{"formula": "monoclinic PdPtSe₄", "sg": "C2/m", "xc": "OFR2", "density of states within about 0.4 eV of the Fermi energy [states/eV per atom]": 0.223}
{"formula": "orthorhombic PdCs₂S₂", "sg": "Cmc2₁", "case": "(110) facet, 10.6 Å thick", "xc": "DFT (PBEsol)", "IP [eV]": 2.26}
{"formula": "tetragonal RuLaNAs", "sg": "P4/nmm", "case": "(100) facet, 4.0 Å thick", "xc": "HSE06 hybrid DFT", "workfunction [eV]": 3.14}
{"formula": "matlockite-type BaFI", "sg": "P4/nmm", "case": "(100) surface, 11.5 Å film", "xc": "DFT (PBEsol)", "surface energy γ [J m⁻²]": 0.37}